α-aluminium oxide (space group R-3c, no. 167), Zn–Zn defect pair (Zn_Al–Zn_Al), charge 0, spin 1, about Ci symmetry, nucleus: O with 3 Al at 1.83 to 1.94 Å and 1 Zn at 1.91 Å, 3.01 Å from the atom with the most spin, mean of 2 alike; HSE06 (remark: HSE06, which gave the structure, may spread the hole too far); p-orbital spin population in the atom's PAW sphere: 0.037 electrons
a parallel bilayer of GaS sliding from AbbA BccB to AbbA CaaC stacking, sites lettered from the bottom, anions in capitals; rev-vdW-DF2 (remark: not checked against measurements; this method probably binds layers somewhat too strongly); interlayer binding energy: 15.79 meV/Å^2; interlayer sliding barrier: 13.35 meV per unit cell; sliding barrier per area ΔE/A: 1.189 meV/Å^2
the reaction Ru(CH2CHCH2)2(cod)* → Ru(CH2CHCH2)(CH2CCH2)(cod)* + H* on Ru(0001) precovered with 7.5 O per nm², 1.59 nm² cell, cod: 1,5-cyclooctadiene; r2SCAN+rVV10//rev-vdW-DF2 (remark: the same calculation in rev-vdW-DF2 missed its lab check on clean surfaces' barriers; any barrier to entering the layer is left out); Ea,app (from the gas-phase reactant): -0.89 eV
hydroxylated cubic bixbyite Y2O3(111) (3.1 bridging OH/nm²), C atom (in C2H6In; bonded to 3 H and In; C-In 2.18 Å) of the adsorbed product of the step O-H* + InMe3 → O-InMe2* + CH4, adsorption density 0.52 nm⁻²; PBEsol ΔSCF on r2SCAN+rVV10 geometries (remark: not checked against measurements; the product may have lower forms); C 1s CLS (ref.: C bonded to 3 H and In in InMe3 gas): -1.18 eV
zinc blende indium(III) arsenide, Gd substituting for In, charge state q = 0; r2SCAN + T-matrix and Boltzmann transport (remark: this method missed its lab check; the host's gap nearly or wholly closes in this functional); phonon thermal conductivity at 300 K and a defect density of 1 × 10¹⁷ cm⁻³: 24.1 W/(m·K); κph (T = 300 K, n_def = 1 × 10¹⁸ cm⁻³): 23.6 W/(m·K); 300 K lattice thermal conductivity at a defect density of 1E19 cm-3: 20.1 W/(m·K); lattice thermal conductivity κL (300 K, 1e20 defects/cm³): 12.5 W/(m·K); 300 K lattice thermal conductivity at a defect density of 1E21 cm-3: 6.16 W/(m·K)
HfS2:Cl (space group P-3m1) with Cl substituting 2.08% of S, [Cl_S] = 6.2×10²⁰ cm⁻³, layered bulk, neutral dopants in a periodic supercell, undoped r2SCAN+rVV10 lattice parameters, without SOC; HSE06 on r2SCAN+rVV10 geometries (remark: not checked against measurements); electron–dopant coupling strength (RMS matrix element × cell volume, Δk = 1.00 Å⁻¹, 0.00 eV from the CB edge): 39 eV Å³
amorphous In-Ga-O with In:Ga = 3:1, O atom (of a hydroxyl; neighbours In at 2.25 Å (which has 5 O), In at 2.28 Å (6 O), In at 2.36 Å (7 O); H at 1.013 Å; 1.01 Å from the defect) at interstitial H (charge -1; as a hydroxyl; nearest metals In at 2.5 Å, In at 2.5 Å, In at 2.6 Å, In at 2.8 Å and In at 3.2 Å); HSE06 on r2SCAN geometries (remark: such values missed their lab check; a learned potential made the glass; metals trap two of the electrons, and in HSE06 such forms are almost never as stable as charge +1; includes a lasting rearrangement of the glass; the sign means little, as η is near 1); ¹⁷O C_Q: -3.61 MHz; quadrupolar asymmetry: 0.97
amorphous Ga-Zn-O with Ga:Zn = 2:1, O atom (bonded to 1 Ga and 2 Zn; 3.98 Å from the defect) at interstitial H (charge +1; as a hydroxyl; nearest metals Ga at 2.4 Å, Zn at 2.5 Å, Ga at 2.5 Å, Ga at 2.6 Å and Zn at 3.3 Å); HSE06 on r2SCAN geometries (remark: such values missed their lab check; a learned potential made the glass); ¹⁷O C_Q: 5.77 MHz
Co (cobalt metal) (space group P6_3/mmc, no. 194), under uniaxial strain perpendicular to (10-10), in-plane lattice parameters fixed; r2SCAN (remark: past the first instability in PBEsol); tensile stress (true) at 27% extension: 31.1 GPa; tensile stress (true) at 30% extension: 31.7 GPa; tensile stress (true) at 33% extension: 31.9 GPa; tensile stress (true) at 36% extension: 32.2 GPa; tensile stress (true) at 39% extension: 32.1 GPa; tensile stress (true) at 42% extension: 31.8 GPa
dissociation of adsorbed SiBrCl into adsorbed SiBr and adsorbed Cl on the Si-terminated (021) surface of ZrSi2 (c < a < b setting); rev-vdW-DF2 (remark: this method missed its lab check; the saddle is mainly another motion than the bond's breaking); Ea from the adsorbed reactant: 0.22 eV
monoclinic gallia, Fe–S defect pair (Fe_Ga–S_O), charge 0, spin 5/2, on the O site with 3 Ga at a mean 1.91 Å and the Ga site with 6 O at a mean 2.00 Å, about C1 symmetry, nucleus: Ga with 4 O at 1.83 to 1.86 Å, 3.35 Å from the atom with the most spin; HSE06 (remark: the isotropic part lacks core polarization); smallest-magnitude principal value of the ⁶⁹Ga hyperfine tensor: 4.60 MHz; middle principal value of A(⁶⁹Ga) by magnitude: 5.16 MHz; ⁶⁹Ga principal hyperfine coupling constant (largest in magnitude): 7.02 MHz
antipolar orthorhombic Pbca Hf0.5Zr0.5O2 with a scandium cation fraction of 12.5% and a compensating oxygen-vacancy concentration of 3.12% of O sites, epitaxial constraint: polar phase (111), biaxial strain 0%, orientation of lowest energy for this phase, 1 SQS, Hf14Zr14Sc4O62; r2SCAN+rVV10 (remark: not checked against measurements); energy relative to the polar orthorhombic Pca2_1 film: -8.5 meV per formula unit
t-HfO2 (100) slab in vacuum (P42/nmc, 8 cation layers), orientation given for a 3.6 × 3.6 × 5.2 Å bulk cell, 2×1 slab cell, adsorbate-free; r2SCAN+rVV10 (remark: not checked against measurements; it may have no barrier to the lower form; only metastable); effective coordination number (ECoN) of cation layer 7 from the higher-vacuum-level surface: 6.3; effective coordination number (ECoN) of cation layer 8 from the higher-vacuum-level surface: 5.6
Si2CN4 (silicon carbodiimide nitride) (space group Aea2, no. 41), Co in an interstitial position; r2SCAN (remark: this charge state isn't settled); nearest-neighbor Co-C distance (charge state -1): 1.85 Å
bond-cleaving attack of HF, accompanied by HCl, on the Si–N bond of the Si3N4 cluster model Si(NH2)F2-N(SiH3)2 in water, with 3 extra water molecules treated explicitly, 1 mol L⁻¹ preassembled etchant, via an associative pathway; ωB97M-V/SMD//B3LYP-D4 (remark: this method missed its lab check; the change with temperature is unreliable; a structure keeps a stray imaginary mode; probably overstates the barrier, as another protonated group would leave first; ωB97M-V's Si-N barriers are far below those from measured etch rates); effective activation Gibbs energy at 80 °C (maximum rise above the lowest preceding minimum, reactants included): 34.2 kJ/mol; log10 of the Eyring rate constant per bond (s⁻¹) at 80 °C and 1 M preassociated etchant: 7.8
transition state of the gas-phase oxidative addition Ru(C2H5)Cp(CO) + PH3 → RuH(C2H5)(PH2)Cp(CO), on the S = 0 spin surface; ωB97X-D3(BJ); distance between the P and H atoms of the bond being broken: 1.43 Å; Mayer bond order for the P-H bond being cleaved: 0.84; Ru-P distance (forming bond): 2.47 Å; Mayer bond order of the developing ruthenium–phosphorus bond: 0.55; Ru-H distance (forming bond): 2.18 Å; Mayer bond order of the developing ruthenium–hydrogen bond: 0.12
C (space group Fd-3m), Tc on C's site, charge 0, spin 1/2, about D2d symmetry, nucleus: C with 4 C at 1.50 to 1.56 Å, 2.59 Å from the atom with the most spin, mean of 8 alike; r2SCAN on HSE06 geometries (remark: in a test radical the isotropic part was over 25% off the all-electron value); isotropic HFCC for ¹³C: 9.21 MHz; ¹³C anisotropic hyperfine parameter b (A∥ = a + 2b): 1.47 MHz
monoclinic ZrO2 (space group P21/c), Al on Zr's site next to Ge on Zr's site, charge 0, spin 1/2, about C1 symmetry, nucleus: O with 1 Al at 1.88 Å and 2 Zr at 2.02 to 2.15 Å, 2.61 Å from the atom with the most spin; PBEsol on HSE06 geometries (remark: a lower, rearranged state exists); isotropic ¹⁷O hyperfine constant A_iso: -1.09 MHz; uniaxial hyperfine constant b of the oxygen-17 nucleus (A∥ = a + 2b): -4.53 MHz; ¹⁷O NQCC: -0.66 MHz; Voronoi spin population of the atom: 0.027 electrons
H/Si(110) at 1 ML on top Si sites, with an excess of 6.4 H per nm², recoil ejection of H from the surface, T = 0 K, cell area A = 1.25 nm², outward recoil ⊥ surface, outermost H bound to 1 surface Si; RPBE on r2SCAN geometries (remark: the same calculation in r2SCAN missed its lab check on differences between elements' cohesive energies); unrelaxed binding energy of H (cost of removal as a neutral atom, all atoms fixed): 3.70 eV
3C-SiC (space group F-43m), Zn on Si's site, 3C polytype, charge +1, spin 3/2, about Td symmetry, nucleus: Si with 4 C at 1.88 to 1.89 Å, 4.64 Å from the atom with the most spin, mean of 12 alike; HSE06 (remark: the isotropic part lacks core polarization); ²⁹Si principal hyperfine coupling constant (smallest in magnitude): -0.37 MHz; ²⁹Si principal hyperfine coupling constant (intermediate in magnitude): 0.74 MHz; ²⁹Si HF tensor principal value Aii (largest in magnitude): 0.83 MHz
amorphous mixed oxide of indium, gallium and zinc in the atomic proportions 3:2:1, In atom (bonded to 5 O at 2.10 to 2.31 Å), no defects, quench #5; HSE06 on r2SCAN geometries (remark: such values missed their lab check, which had only other elements; a learned potential made the glass); ¹¹⁵In nuclear quadrupole coupling constant (C_Q): -179 MHz
diamond-cubic germanium (space group Fd-3m, no. 227), Hg at a substitutional site, at the measured lattice, charge 0, spin 1, about C3v symmetry, nucleus: Ge with 4 Ge at 2.44 to 2.45 Å, 6.24 Å from the atom with the most spin, mean of 3 alike; r2SCAN on HSE06 geometries (remark: the ground state is unsure; probably depends on the cell's size; sensitive to the k-mesh); Voronoi spin population of the atom: 0.021 electrons
cluster of 3 Mo atoms on the bare InP(110) surface, lowest-energy isomer located, incl. any surface reaction; PBEsol (remark: the same calculation in r2SCAN+rVV10 missed its lab check; an atom lies within the surface; the lowest form lies wholly beneath the top layer; it reacts with the surface, and a lower structure may well be missing); energy gain per atom on clustering of isolated adatoms (positive if clustering is favourable): 0.84 eV; energy per metal atom referenced to the bulk phase of the metal: 1.16 eV
Si substituting for Nb in amorphous NbN, site-averaged; RPBE on r2SCAN geometries (remark: not checked against measurements; a learned potential made the glass; some hops end in hardly any well; sites were chosen for an easy hop of the host's atom); hopping barrier to a neighbouring vacant Nb site: 1.18 eV